DFT-PBE run on MgZn4O5 [I-4m2], -4.5% biaxial strain in the (100) plane, other dimensions held finished: mean nearest-neighbor separation = 1.938 Å, shortest Zn–neighbor distance in the first coordination shell = 1.944 Å, distance from Zn to its farthest first-shell neighbor = 1.952 Å
DFT-r2SCAN run on Si6C4SnGe [P1], +1% biaxial strain in the (001) plane, other dimensions held finished: mean nearest-neighbor separation = 2.015 Å, shortest Sn–neighbor distance in the first coordination shell = 2.485 Å, distance from Sn to its farthest first-shell neighbor = 2.536 Å
rev-vdW-DF2 run on TlSbPF [R3m], +1.5% uniaxial strain along [1-100], other dimensions held finished: mean nearest-neighbor separation = 2.609 Å, shortest F–neighbor distance in the first coordination shell = 2.581 Å, distance from F to its farthest first-shell neighbor = 2.590 Å
DFT-PBEsol run on NbReS4, nanosheet, strained +1.2% along both in-plane axes finished: mean nearest-neighbor separation = 2.397 Å, thickness between the outermost atoms = 3.164 Å, shortest Re–neighbor distance in the first coordination shell = 2.385 Å, distance from Re to its farthest first-shell neighbor = 2.394 Å
r2SCAN+D3(BJ) run on orthorhombic molybdenum(VI) oxide (MoO3) [No. 40] (remark: doubtful) finished: mean nearest-neighbor separation = 1.747 Å, a-axis length = 6.637 Å, unit-cell parameter b = 9.230 Å, lattice parameter c = 3.961 Å, ⟨d⟩ from the Mo site to its 4 NNs = 1.792 Å
DFT-PBE run on rhombohedral cobalt aluminide (CoAl) [No. 166], +1% biaxial strain in (0001), no Poisson relaxation finished: mean nearest-neighbor separation = 2.478 Å, shortest Al–neighbor distance in the first coordination shell = 2.511 Å, distance from Al to its farthest first-shell neighbor = 2.871 Å
DFT-PBE run on trigonal CoO2Zn [No. 156], +1.5% biaxial strain in (0001), no Poisson relaxation (remark: not the ground state) finished: mean nearest-neighbor separation = 2.002 Å, shortest O–neighbor distance in the first coordination shell = 1.998 Å, distance from O to its farthest first-shell neighbor = 2.024 Å
DFT-PBEsol run on orthorhombic CuPdSn8 [No. 21], at the lattice parameters of PdAuSn8 finished: mean nearest-neighbor separation = 2.788 Å, ⟨d⟩ from the Cu site to its 8 NNs = 2.791 Å
DFT-PBEsol run on rhombohedral BaTiO3 [R3m], +4.5% biaxial strain in the (0001) plane, other dimensions held finished: mean nearest-neighbor separation = 2.047 Å, shortest O–neighbor distance in the first coordination shell = 1.860 Å, distance from O to its farthest first-shell neighbor = 1.860 Å
DFT-PBEsol run on orthorhombic ordered Ge0.5Sn0.5O2 [No. 65], at the lattice parameters of HfSnO4 finished: mean nearest-neighbor separation = 2.033 Å, ⟨d⟩ from the Ge site to its 6 NNs = 2.015 Å
DFT-PBEsol run on SrRuO3 [I4/mcm], +1% biaxial strain in the (001) plane, other dimensions held finished: mean nearest-neighbor separation = 2.095 Å, shortest O–neighbor distance in the first coordination shell = 1.976 Å, distance from O to its farthest first-shell neighbor = 1.989 Å
DFT-PBE run on orthorhombic tungsten semicarbide, -2.4% biaxial strain in (001), no Poisson relaxation finished: mean nearest-neighbor separation = 2.080 Å, shortest C–neighbor distance in the first coordination shell = 2.080 Å, distance from C to its farthest first-shell neighbor = 2.099 Å